Simulation summary

r2SCAN+D3(BJ) predicts that silicon on the aluminum site (Si$_{\mathrm{Al}}$) (6-fold site) in Y$_{3}$Pd$_{2}$Al$_{7}$ (R-3m) (3.57% Si-doped) has a near-Fermi-level density of states (DOS, window half-width ≈ 0.4 eV) of 0.441 states/eV per atom.
DFT-LDA gives a neutral Ga vacancy (site 1 of 4) in Ga2AlPAs2 (P3m1) (48-atom cell) (remark: doubtful) a total spin magnetic moment of the cell of 0.908 Bohr magnetons.
Measurements on Al2O3 (α, R-3c) find a band gap of 8.7 eV (single crystal). r2SCAN meta-GGA predicts that Al$_{2}$O$_{3}$ (C2/c) has a calculated smallest direct gap of 5.437 eV.
DFT (PBEsol) gives the neutral iron vacancy (V$_{\mathrm{Fe}}$) in Fe$_{4}$PtNi$_{3}$ (P4/mmm) (pure-element reservoirs, 32-atom supercell) a formation energy of 1.95 eV.
HSE06 hybrid DFT predicts that a neutral lithium interstitial (Li$_{\mathrm{i}}$) in RuTlTeO$_{6}$ (P312) (27-atom simulation cell) has a total spin magnetic moment of the cell of 4 Bohr magnetons and a maximum local spin moment of 1.157 Bohr magnetons.
HSE06 hybrid DFT gives a slab model of the (11-20) surface of La$_{2}$SbSe (film thickness ~9 Å, {110}-oriented with respect to the parent cubic axes) a workfunction of 3.08 eV.
mBEEF predicts that C substituting for N (next to 4 Hf and 2 W) in HfW3N2 (P4mm) (1 in 8) (remark: doubtful: it includes the strain energy of another functional's geometry) has an energy of substitution of 1.80 eV.
r2SCAN+SOC gives Au5Cu4 (I4/mmm) (remark: doubtful: it includes the strain energy of another functional's geometry) an E$_{f}$ of -0.04 eV/atom.
r2SCAN meta-GGA gives Ca$_{2}$MnRh$_{3}$ (R-3m) a near-Fermi-level density of states (DOS, window half-width ≈ 0.4 eV) of 0.632 states/eV per atom and a maximum local spin moment of 3.679 Bohr magnetons.
Experimentally, Ga0.6In0.4Sb (alloy, F-43m) has a band gap of 0.4 eV (polycrystal, 300 K, electrical and optical). SOGGA predicts that In$_{2}$Ga$_{3}$Sb$_{5}$ (I-4m2) has a calculated band-gap energy of 0.00 eV.
HSE06@PBE gives an atomically thin sheet of AlTe (C2/m) (1L) a conduction band minimum below the vacuum level of 2.85 eV.
DFT (PBEsol) gives the (001) surface of MgSc3In (Cmcm) (9.3 Å film) a near-Fermi-level density of states (DOS, window half-width ≈ 0.2 eV) of 1.342 states/eV per atom.
HSE06 hybrid DFT predicts that the (010) surface of Sr2PtZn (Amm2) (8.9 Å film) has a workfunction of 2.91 eV.
DFT (PBEsol) gives selenium on the antimony site (Se$_{\mathrm{Sb}}$) (6-fold site) in InSb-IV (Cmcm) (1-in-12 replacement) an energy of substitution of -0.77 eV.
OFR2 gives Hf$_{3}$NbAl$_{8}$ (Cm) a near-Fermi-level density of states (DOS, window half-width ≈ 0.4 eV) of 0.414 states/eV per atom.
HSE12s gives Cd substituting for Al (site 3 of 3) in Ca2Ag4Al5 (Fmmm) (1 in 15) a near-Fermi-level density of states (DOS, window half-width ≈ 0.4 eV) of 0.282 states/eV per atom.